First-principles data

| Formula | Theory | Remark | Activation energy relative to the separately adsorbed reactants [eV] |
|---|---|---|---|
| step in which adsorbed CHCHCCHC and adsorbed O react to give adsorbed CCHCCHC and adsorbed OH on Rh(111) | r²SCAN+rVV10//rev-vdW-DF2 | the same calculation in rev-vdW-DF2 missed its lab check; the slab's lower magnetic state isn't used | 1.81 |